When Ti substituting for Rh at the Σ5 (310)[001] symmetric tilt grain boundary in CsCl-type RhAl (one solute atom per 0.84 nm²) is calculated with r2SCAN (remark: not checked against measurements), the segregation energy from a substitutional site in bulk RhAl (negative if bound) (most stable site) is -1.47 eV.

We ran r2SCAN on S substituting for Rh at the coincidence interface of RhAl(110) with O-terminated α-quartz SiO2(0001) (one solute atom per 1.25 nm², matched at 10:6 surface cells, rotated by 0°, SiO2 strained by 0.9% and -1.1%) (remark: not checked against measurements; an idealized interface, with no sites tried inside the SiO2; the partner has distorted) and found that its segregation energy from a substitutional site in bulk RhAl (negative if bound) (most stable site) is -6.01 eV.